Na5Cr3F14 (space group P21/c); r²SCAN+U; shear modulus: 29 GPa; Young's modulus of elasticity: 71 GPa
MoB (space group I41/amd); r2SCAN meta-GGA; shear modulus: 218 GPa; Young's modulus of elasticity: 534 GPa [lab value: Young's modulus = 345 GPa (α, 298 K)]